First-principles data

amorphous In-Ga-Zn oxide (In:Ga:Zn = 1:4:1), Ga atom (bonded to 5 O; 3.14 Å from the defect) at an O vacancy holding one H (charge -1; as H on metal; the missing O was bonded to 2 Ga and 1 Zn; nearest metals Ga at 1.3 Å, Ga at 1.7 Å, Zn at 2.1 Å, Ga at 3.0 Å and Ga at 3.5 Å) by DFT-r2SCAN (remark: not checked against measurements; a learned potential made the glass; metals trap two of the electrons, and in HSE06 such forms are almost never as stable as charge +1; without the cell's charged background, about 0.2 eV higher per unit of positive charge; with the core hole its sign may differ) -> initial-state Ga 1s binding-energy shift (relative to its element's mean in the defect-free film) 0.29 eV, initial-state Ga 1s binding-energy shift (relative to the same atom without the defect) 0.42 eV
GaN, Au_Ga center, q = 0, S = 1, approx. Cs point group by DFT-HSE06 (remark: the ground state is unsure) -> net spin on all the Au atoms 0.63 electrons, net spin on all the Ga atoms 0.03 electrons, net spin on all the N atoms 1.35 electrons
F_O in amorphous In-Ga oxide (In:Ga = 3:1) by DFT-r2SCAN (remark: a learned potential made the glass; not checked against measurements; the sites that gave a value needn't be typical; some of the neutral vacancies are shallow in r2SCAN, and may ionise in a larger cell) -> standard deviation over sites of the Fermi level, counted upwards from the conduction band minimum, at which the ion takes two electrons and parts into a neutral O vacancy and a distant ion (charge +1) 0.21 eV
layered hexagonal (held flat) Al0.75Sc0.25N with O on 6.25% of the anion sites and compensating vacancies on 2.08% of the cation sites, clamped to the wurtzite phase's (0001) plane at 0% biaxial strain, one quasi-random Al35Sc12N45O3 cell by r²SCAN+rVV10 -> effective coordination number of O 2.4, mean bond length of O 1.845 Å